Calculated properties

Compound; Space group; Case; Functional; Remark; Result
Hf0.5Zr0.5O2 (orthorhombic, (100) orientation) on SiO2 (amorphous); -; "Si atom (bonded to 4 O at 1.56 to 1.66 Å; 3.5 Å from the defect's centre; 0.9 Å into the amorphous SiO2 from the interface) at an O vacancy with 2 Al in place of Hf and Zr beside it (charge +2; 1.2 Å into the orthorhombic Hf0.5Zr0.5O2 from the interface) in a stack"; PBEsol ΔSCF on HSE06 geometries; "atoms' shifts narrowly missed their lab check; one small model of the interface; the alloy is an ordered stand-in; the frozen core made Si's shifts 12% too large in test molecules"; "ΔBE(Si 2p) vs. the interior mean of defect-free amorphous SiO2 0.41 eV; Si 2p binding energy shift due to initial-state effects, relative to the line averaged over the interior of the amorphous SiO2 before the defect is introduced 0.82 eV; final-state contribution to the Si 2p core-level shift relative to the mean line inside defect-free amorphous SiO2 -0.41 eV"
gaseous PH2(OMe); -; name: methoxyphosphine; G0W0@ωB97X-D3(BJ)//ωB97X-D3(BJ); -; binding energy of the occupied level numbered 7 from the HOMO, degenerate sets counted once 16.4 eV
aqueous reaction [La(H2O)9]3+ + C2H4O7P24- ⇄ [La(C2H4O7P2)(H2O)5]- + 4 H2O; -; ligand, in any protonation state: 1-hydroxyethane-1,1-diphosphonate; ωB97M-V/SMD//B3LYP-D4 with 12 explicit outer waters; "this method missed its lab check; the method's mean absolute error on like measurements is 2.5 log units"; "log10 of the stability constant at 25 °C 15.3; standard free energy of reaction (ΔG°_r, 25 °C) -87.2 kJ/mol"
bare W(100); -; one impact of a neutral 25 eV He atom, incident along the normal, on a line that passes 0.81 Å from W at the top and 1.67 Å from W 1.5 Å below the top, slab at 0 K; PBEsol on r²SCAN geometries; "not checked against measurements; one trajectory, not a mean; too near zero to tell its sign"; lasting change in total energy on going from the undisturbed target and free incident particle to the relaxed target plus any departed particles at rest -0.11 eV
clean TiN(100) surface; -; "surface N atom (bonded to 5 Ti, and to Si of the adsorbate; level with the adsorbate-free surface's top heavy atom) beside the adsorbed product of the step SiH3* → SiH2* + H* (earlier: SiH3(NiPr2) dissociates at its bond to NiPr2), coverage 0.86 per nm²"; r²SCAN on r²SCAN+rVV10 geometries; the product may have lower forms; "atoms-in-molecules (AIM) charge on N in the ground state -2.03 e; Bader charge of N with the core hole (hole charge included) -1.65 e"
bare (110)-oriented copper surface; -; "Co atom (in C6H5CoO; bonded to 6 C, and to 4 Cu of the surface) of the adsorbed product of the step CoCp(CO)2 → Co(C5H5)(CO)* + CO*, coverage 0.93 per nm²"; r²SCAN on r²SCAN+rVV10 geometries; the product may have lower forms; "atoms-in-molecules (AIM) charge on Co in the ground state 0.41 e; Bader charge of Co with the core hole (hole charge included) 0.33 e; screening electrons gained by the adsorbate with the core hole (Bader count, which overstates charge transfer) 0.95"
non-crystalline In2O3; -; In atom (bonded to 6 O at 2.10 to 2.32 Å), defect-free, quenched sample 5; LAK on r²SCAN geometries; "such values missed their lab check, which had only other elements; a learned potential made the glass"; nuclear quadrupole interaction constant C_Q(¹¹⁵In) -131 MHz
Mn at the (11-24)[1-100] symmetric tilt grain boundary in hcp Ru; -; substituting for Ru, 3.1 solute atoms per nm²; PBEsol; -; manganese solute magnetic moment 3.04 μ_B
P21/c ZrO2 with 12.5% of the cations replaced by Ho, charge-balanced by O vacancies at 3.12% site concentration; -; stress-free, one quasi-random Zr28Ho4O62 cell; PBEsol; -; "orientationally averaged static dielectric constant, clamped cell 20.2; lowest principal static κ at fixed strain 17.4; ε2^S (static, ε1^S ≤ ε2^S ≤ ε3^S, principal values) 20.7; largest eigenvalue of the static dielectric tensor at fixed strain 22.5"
hydroxyl-terminated α-Al2O3(0001) at a bridging OH coverage of 15.3 nm⁻²; -; "C atom (in CH3AlClO3; bonded to 2 H, O and Al) of the adsorbed product of the step O-AlMeCl* + O3 → O-AlCl(CH2-OOOH)* (earlier: AlMe2Cl monomer binds at O-H and loses Me as CH4), coverage 0.73 per nm²"; r²SCAN+rVV10; the product may have lower forms; "smallest bond length d(C–H) 1.09 Å; maximum C–H bond length 1.10 Å; d_C-O 1.48 Å; d_C-Al 2.05 Å; vertical distance above the highest heavy atom of the adsorbate-free surface 2.6 Å"
Ce-doped polar orthorhombic HfO2 (Pca2₁) with Ce on 12.5% of cation sites; -; (001) film at -2% biaxial strain, one quasi-random Hf28Ce4O64 cell, single domain, axis 1 the long one and 3 along the polarization as counted from fluorite; PBEsol; not checked against measurements; substrate-clamped piezoelectric constant d33,f in the out-of-plane direction -2.01 pm/V
bare (0001)-oriented cobalt surface; -; "surface Co atom (bonded to 9 Co, and to Mg of the adsorbate; 0.1 Å below the adsorbate-free surface's top heavy atom; one of 3 alike) beside intact adsorbed MgCp2, coverage 1.19 per nm²"; r²SCAN+rVV10; "partly dissociated, with a bond stretched by over 18%; at best metastable, as a reacted form is lower"; "length of the shortest cobalt–cobalt bond 2.35 Å; longest Co–Co bond length 2.51 Å; cobalt–magnesium bond distance to the adsorbate 2.60 Å"
gaseous AlMe(OMe)2; -; name: dimethoxo(methyl)aluminium; binary-encounter-Bethe (BEB) theory on G0W0 levels//ωB97X-D3(BJ); this method missed its lab check; σ_max (total electron-impact ionization) 15.6 Å²
a Si dangling bond (backed by three O) near the interface of SiO2 on Si(001); -; 3.1 Å into the amorphous SiO2 from interface 1, total charge 0, reaction: Si-Cl + H2O → Si-OH + HCl; RPBE; "one path at one site in one model; the reactants have a lower arrangement; the products have a lower arrangement; not checked against measurements"; reaction energy -0.60 eV
isolated slab with 5 metal-atom layers built from bulk Fm-3m ZrO2 in the (111) orientation; -; with 2 H2O taken up on each face per 45 Å² cell; LDA on r²SCAN+rVV10 geometries; "not checked against measurements; the film left that phase as it relaxed, and what it became depends on the search"; "slab energy in excess of the bulk crystal and free H2O at 0 K, divided by the total area of both surfaces 0.133 J/m²; E_form from bulk monoclinic P21/c and free molecular H2O at 0 K 131.9 meV per cation"
bare, unpassivated (001) surface of the monoclinic polymorph of HfO2; -; "surface Hf atom (bonded to 5 O, and to N of the adsorbate; 0.9 Å below the adsorbate-free surface's top heavy atom) beside intact adsorbed N2O, coverage 0.95 per nm²"; HSE06 ΔSCF on r²SCAN+rVV10 geometries; "its lab check passed, but had no case like this; the surface is metastable, as it has a lower form; less sure for a transition metal in a compound"; Hf 4f7/2 core-level shift with respect to the substrate line 0.33 eV
gaseous AlH2(OH); -; name: dihydrido(hydroxo)aluminium; binary-encounter-Bethe (BEB) theory on G0W0 levels//ωB97X-D3(BJ); not checked against measurements; "ionization rate constant Kiz for Maxwellian electrons at Te = 2 eV 1e-16 m³/s; ionization rate constant Kiz for Maxwellian electrons at Te = 3 eV 1e-15 m³/s; ionization rate constant Kiz for Maxwellian electrons at Te = 5 eV 7.4e-15 m³/s; ionization rate constant Kiz for Maxwellian electrons at Te = 10 eV 4e-14 m³/s"
TiSi2; Cmcm, #63; Co replacing Si (CoSi), the lowest of the inequivalent sites, rich limits set by the pure elements or spontaneous vacancies, ignoring other compounds; optB86b-vdW on r²SCAN geometries; not checked against measurements; "heat of solution of bulk cobalt at the Ti-rich limit -1.04 eV; heat of solution of bulk cobalt at the Si-rich limit -0.19 eV"
amorphous In-Zn-O with In:Zn = 2:1; -; "In atom (bonded to 6 O; 2.88 Å from the defect) at interstitial H (charge +1; as a hydroxyl; nearest metals Zn at 2.4 Å, Zn at 2.6 Å, In at 2.7 Å, In at 2.9 Å and In at 2.9 Å)"; LAK on r²SCAN geometries; "such values missed their lab check, which had only other elements; a learned potential made the glass"; nuclear quadrupole interaction constant C_Q(¹¹⁵In) -229 MHz
bare Ag(111); -; "band of the antisymmetric Ag-N stretch of N bonded to two Ag and two C (mixed with the torsion of CH3 bonded to N; skeletal bend at N bonded to two Ag and two C; one mode per cell) at the reacting site after the step SiMe3(NMe2) → SiMe3* + NMe2*, 1.2 nm² cell"; PBEsol; "such values missed their lab check in r2SCAN+rVV10; the product may have lower forms"; harmonic normal-mode frequency 335 cm⁻¹
As dangling bond (backed by two Ga and one In) with S in place of the As near the interface of Al2O3 on In0.5Ga0.5As(110); -; 0.6 Å into the In0.5Ga0.5As from interface 1, the upper (110) face of In0.5Ga0.5As against Al2O3; r²SCAN; "one site in one model; shallow levels aren't counted"; lowest-energy charge state over the entire In0.5Ga0.5As bandgap 0.00 e
oxygen interstitial close to the amorphous Al2O3/amorphous InGaZnO4 interface; -; 5.0 Å into the amorphous Al2O3 from interface 2, bonded to 1 O at charge +2, bonded to 3 Al at charge -2, Fermi level at the VBM of amorphous InGaZnO4, against O2 molecules; r²SCAN; "one site in one model; not converged with the cell's size; its depth differs with its charge; not checked against measurements"; formation energy for a defect charge of -1 1.90 eV
gas-phase conversion of ReCl5 to Re(HCOO)Cl4 via protonolysis by HCOOH with release of HCl; -; -; ωB97X-D3(BJ); -; "Re-O distance (new bond, first product) 2.11 Å; first-product Mayer bond order for the newly created Re–O bond 1.15; Hirshfeld charge of Re in the first product 0.50 e; r(H–Cl) for the bond formed in the second product 1.28 Å; Mayer bond order of the new H-Cl bond in the second product 0.99"
gas-phase dissociative ionization e⁻ + GaCl(NMe2) → GaCl + NMe2⁺ (rearranged) + 2 e⁻; -; -; r²SCAN-D4//ωB97X-D3(BJ); not checked against measurements; thermochemical onset at 0 K 6.83 eV
HfN; Fm-3m, #225; I at a vacancy trap on the Hf sublattice; r²SCAN+rVV10 on rescaled r²SCAN geometries; "not checked against measurements; the lowest interstitial has a host atom off its site, which may take a high barrier to reach; the small cell strains the interstitial, raising its energy"; "log10 of the vacancy concentration per host atom required to trap 50% of the I at 100 °C -97.2; log10 of the vacancy concentration per host atom required to trap 50% of the I at 400 °C -53.7; log10 of the vacancy concentration per host atom required to trap 50% of the I at 800 °C -33.5"
atomic H adsorbed on Al/Rh-terminated RhAl(110) precovered with 15.8 Al per nm²; -; 1.01 nm² cell; rev-vdW-DF2; the surface itself rearranges; shortest H–Al bond length between adsorbate and surface 1.60 Å
ZnInGaO4; R3m, #160; As replacing Ga (AsGa), ordered model, neutral, 1e20 defects/cm³; PBEsol (partly with r²SCAN force constants) + T-matrix and Boltzmann transport; "the same calculation in r2SCAN missed its lab check; the real, disordered material conducts heat much less well"; average phonon-defect scattering rate at 1.5 THz due to the mass difference only 0.0034 ns⁻¹
S_O substitutional defect near the interface of amorphous HfO2 on 1L WS2; -; 1.3 Å into the amorphous HfO2 from interface 1, at a site bonded to 3 Hf; HSE06+D3(BJ); one site in one model; "total spin magnetic moment (q = +2) 0.00 μ_B; distance from the S atom to its nearest bonded neighbor, O, in the +2 charge state 1.696 Å; IAO atomic charge of S for the defect in charge state +2 0.05 e"
interstitial H near the interface of amorphous SiO2 on β-Ga2O3(-201); -; 5.9 Å into the amorphous SiO2 from interface 2, bonded to 1 O at charge +1, bonded to 1 Si at charge -1; HSE06; "one site in one model; shallow levels aren't counted; includes a wider rearrangement of the stack; its depth differs with its charge"; "thermodynamically stable charge state with Fermi level at the valence band edge of β-Ga2O3 1 e; favoured charge state q at EF = E_CBM of β-Ga2O3 -1 e"
tetragonal SrTiO3; I4/mcm; Os on Ti's site, charge +1, spin 3/2, about C1 symmetry, nucleus: O with 1 Os at 1.93 Å, 1 Ti at 2.06 Å and 2 Sr at 2.73 to 2.75 Å, 1.93 Å from the atom with the most spin; r²SCAN on HSE06 geometries; some of the distortion may be the host's own; "¹⁷O NQCC -3.91 MHz; ∫(ρ↑ − ρ↓) dV over the atom's Voronoi cell 0.174 electrons"
amorphous In-Ga-Zn-O (In:Ga:Zn = 2:1:3); -; "metal with a share of the trapped electrons at interstitial H (charge -1; with two electrons trapped on metals)"; LAK on r²SCAN geometries; "such values missed their lab check, which had only other elements; a learned potential made the glass; some sites may ionize in a larger cell; some sites aren't minima in HSE06; most sites include a lasting rearrangement of the glass; most sites are probably less stable than at charge +1"; absolute value of C_Q(¹¹⁵In), averaged over the 7 sites with 5-fold oxygen coordination 322 MHz
amorphous In-Ga-Zn oxide (In:Ga:Zn = 3:2:1); -; "O atom (neighbours Ga at 1.84 Å (which has 4 O), Zn at 2.14 Å (6 O), In at 2.27 Å (5 O), In at 2.31 Å (6 O); 3.29 Å from the defect) at an O vacancy (charge +2; the missing O was bonded to 2 In, 1 Ga and 1 Zn; nearest metals Zn at 2.5 Å, In at 2.8 Å, Ga at 2.8 Å, In at 3.3 Å and In at 3.5 Å), 1 eV broadening, energy scale calibrated to ZnO's measured peak"; r²SCAN with a full core hole; "such values missed their lab check; a learned potential made the glass; includes a lasting rearrangement of the glass"; "photon energy at which the O K-edge absorption cross section first reaches 0.25 Mb 531.39 eV; O K-edge XAS intensity-weighted average energy (IWAE, 528–548 eV) 538.63 eV; photon energy of the 1st of 3 absorption maxima at the oxygen K edge 532.7 eV; O K-edge NEXAFS peak energy (2nd peak out of 3) 535.5 eV; O K-edge absorption peak energy (3rd of 3 peaks) 540.4 eV"